DFT results

[PBEsol] Pt-In compound PtIn5 (space group I4/mcm), (100) surface, 7.0 Å film: DOS within ~0.2 eV of E_F = 0.506 states/eV per atom